DFT results

orthorhombic InSi₂P (Pca2₁, no. 29)
functional: DFT-r2SCAN
electronic part of the relative permittivity (ε_el): 11.24

monoclinic BiAsO₃ (P2₁/c, no. 14)
functional: DFT-r2SCAN
electronic part of the relative permittivity (ε_el): 5.03